Computed values

r2SCAN meta-GGA run on YCu₂Sb₂ (yttrium copper antimonide) (No. 129), (100) surface (remark: perhaps lowered by a distortion) finished: surface energy = 0.36 J/m2
r2SCAN meta-GGA run on clinopyroxene CaNiGe₂O₆, (110) surface finished: surface energy = 0.91 J/m2